DFT results

formula	symmetry	functional	remark	formation energy [eV/atom]
Zn3SiS2F6	P-3m1	DFT (LDA)	doubtful: it includes the strain energy of another functional's geometry	-2.02
Ti2Zr2CN3	R-3m	DFT (r2SCAN)	-	-1.70
ZrHfO4	Pmmm	r²SCAN+rVV10	doubtful: it includes the strain energy of another functional's geometry	-3.86
Zr2CoPtCu2In2	P-4m2	DFT (LDA)	doubtful: it includes the strain energy of another functional's geometry	-0.42
CI3F3Si	C2/m	vdW-DF-C09	doubtful: it includes the strain energy of another functional's geometry	-1.16
N2Se3O	Cc	r²SCAN+D3(BJ)	doubtful	0.38
CsPbIBr2	Cmc21	DFT (r2SCAN)	-	-1.51
LiBa4TaNb2O12	I4/mmm	hybrid DFT (HSE06)	-	-3.01